DFT results

Cs2Mg3AcF12 (R-3m)
functional: r²SCAN
volume: 16 Å³/atom

NaIO2F2 (Cmcm)
functional: r²SCAN
field gradient Vzz (F): 12.7 ×10²¹ V/m²
field gradient's asymmetry (F): 0.17

C$_8$H$_{16}$Cl$_2$S$_2$Se (C2/c, monoclinic)
functional: r2SCAN+rVV10
elastic constant (C46): 1.8 GPa

Hg$_3$CaCs$_4$F$_{12}$ (Im$\bar{3}$m, cubic)
functional: r2SCAN shifted to the HSE06 gap
refractive index at long wavelengths: 1.63
electronic permittivity: 2.65
refractive index at 589 nm: 1.65
Abbe number: 39
onset of direct absorption at 1 per μm: 4.84 eV
calculated onset above band gap: 1.63 eV

ZnNi$_3$La$_2$Sb$_4$ (P$\bar{4}$m2, tetragonal)
functional: r²SCAN
nearest neighbours (Ni–Sb): 2.51 Å
nearest neighbours (Zn–Sb): 2.66 Å
nearest neighbours (La–Ni): 3.38 Å

Ni$_2$CsF$_6$ (Fd$\bar{3}$m, cubic)
functional: r2SCAN+U
reflectance (450 nm): 4 %
reflectance (550 nm): 3 %
reflectance (633 nm): 1 %
reflectance (650 nm): 1 %

Cs2NaPuBr5 (Cmc21)
functional: r2SCAN+U
volume: 39 Å³/atom

SnZn$_8$Au$_2$ (C2/m, monoclinic)
functional: r²SCAN
nearest neighbours (Zn–Zn): 2.51 Å
nearest neighbours (Au–Zn): 2.58 Å
nearest neighbours (Au–Sn): 2.92 Å

cubic inverse Heusler GaRhMn$_2$
functional: r²SCAN
absorption of a small sphere in water (400 to 700 nm): 13 μm²/μm³
absorption of a small sphere in water (700 to 1350 nm): 7.9 μm²/μm³

PdKF$_6$ (R$\bar{3}$m, rhombohedral)
functional: r²SCAN
interband ε2 (3 eV): 0.50
interband ε2 (5 eV): 3.5

Sn$_4$In$_7$Ba$_3$ (C2/m, monoclinic), Mössbauer hyperfine parameters of 119Sn
functional: r²SCAN
mean isomer shift against CaSnO3 or SnO2: 2.24 mm/s

FeGdON (Pca2$_1$, orthorhombic)
functional: r²SCAN
distance to the next valence band of its spin: 0.01 eV

Ag5CoF8 (I-4)
functional: r2SCAN+U
nearest neighbours (Co–F): 2.00 Å
nearest neighbours (Ag–F): 2.12 Å

BiInV2O8 (P-3m1)
functional: r²SCAN
gap slope with pressure: 9.1 meV/GPa
calculated gap slope with log volume: -0.95 eV
calculated least direct gap slope with log volume: -0.37 eV
hydrostatic bulk modulus: 105 GPa

KHSO5·H2O (C2/c)
functional: r2SCAN+rVV10
calculated band gap: 5.5 eV

AlNi$_2$MgLa$_8$ (Imm2, orthorhombic)
functional: r²SCAN
states at the Fermi level per eV per atom of its element (La 5d): 1.16
states at the Fermi level per eV per atom of its element (La 4f): 0.12
states at the Fermi level per eV per atom of its element (Ni 3d): 0.39
states at the Fermi level per eV per atom of its element (Al 3p): 0.55

V$_2$SnBaO$_8$ (P$\bar{3}$, trigonal)
functional: r²SCAN
electrons per atom (filled shells, V 3d): 2.9
band centre from the valence band top (filled shells, V 3d): -2.73 eV
electrons per atom (filled shells, O 2p): 4.9
band centre from the valence band top (filled shells, O 2p): -1.76 eV

ScMg$_3$Rb$_2$F$_{12}$ (R$\bar{3}$m, rhombohedral)
functional: r²SCAN
formation energy: -3.5 eV/atom

Ir$_2$Rh$_3$V$_3$ (Immm, orthorhombic)
functional: r²SCAN
mean Bader basin volume (V): 9.5 Å³
mean Bader basin volume (Rh): 16.4 Å³
mean Bader basin volume (Ir): 16.1 Å³

GaIrLi$_2$ (F$\bar{4}$3m, cubic)
functional: r²SCAN
reflectance (450 nm): 59 %
reflectance (550 nm): 66 %
reflectance (633 nm): 64 %
reflectance (650 nm): 66 %

Cu$_3$PdY$_2$ (Fmmm, orthorhombic)
functional: r²SCAN
absorption of a small sphere in water (400 to 700 nm): 24 μm²/μm³
absorption of a small sphere in water (700 to 1350 nm): 4.0 μm²/μm³

Ta4SiSe8 (F-43m)
functional: r²SCAN
states at Fermi level with spin-orbit coupling: 0.60 per eV per atom

Np$_3$NaRb$_2$O$_{12}$ (R$\bar{3}$m, rhombohedral)
functional: r²SCAN
volume: 18 Å³/atom

C17H13CuN3O6 (C2)
functional: r2SCAN+rVV10
mean Bader charge (N): -1.12 e
mean Bader charge (H): 0.19 e
mean Bader charge (Cu): 1.21 e
mean Bader charge (C): 0.38 e
mean Bader charge (O): -1.15 e

TaSe$_4$Cl$_6$ (P$\bar{1}$, triclinic)
functional: r2SCAN+rVV10 shifted to the HSE06 gap
calculated onset above band gap: 0.52 eV
onset of direct absorption at 10 per μm: 2.64 eV
direct absorption at 589 nm: 1.3 per μm
efficiency of an ideal solar cell 0.5 μm thick by direct absorption: 13.9 %

Ti3GaAl2 (Cmmm)
functional: r²SCAN
colour CIELAB (L*): 75
colour CIELAB (a*): 0.00
colour CIELAB (b*): 0.00
colour CIELAB (C*): 1

SnZn$_2$AuSr (I4mm, tetragonal)
functional: r²SCAN
formation energy: -0.5 eV/atom

SnGeS2 (Pmc21)
functional: r2SCAN+rVV10
bulk over shear modulus: 1.37
longitudinal sound speed: 3.72 km/s
transverse sound speed: 2.26 km/s
mean sound speed: 2.50 km/s
Debye temperature: 263 K
minimum lattice thermal conductivity: 0.57 W/(m K)

alpha-anhydrous cadmium sulfate
functional: r²SCAN
elastic constant (C11): 163 GPa
elastic constant (C12): 59.1 GPa
elastic constant (C13): 68.9 GPa
elastic constant (C22): 95.0 GPa
elastic constant (C23): 28.8 GPa
elastic constant (C33): 99.2 GPa

Y6AgTe5 (C2/m)
functional: r2SCAN+rVV10
volume: 29 Å³/atom

AlZn$_7$Ag$_3$ (P3m1, trigonal)
functional: r²SCAN
width of hyperbolic range: 0.00 eV
mean interband ε2 from 800 to 2500 nm: 63

BaAu3Ge (P4/nmm)
functional: r²SCAN
resistivity times mean free path along worst axis: 21.5 ×10⁻¹⁶ Ω m²